Task: estimate the r2SCAN+rVV10 result for trigonal VRuSi in P31m (remark: doubtful: the average over energy may be far from the value at the Fermi level itself, and can even change the other way).
Answer: density of states within about 0.2 eV of the Fermi level 1.031 states/eV per atom

Q: What does DFT (PBE) give for monoclinic Ni<sub>4</sub>SiGe<sub>3</sub> in Pm (under biaxial strain of +2% in the (001) plane)?
A: The density of states within about 0.2 eV of the Fermi level is 0.293 states/eV per atom and the mean in-plane stress, positive in tension is 4.310 GPa.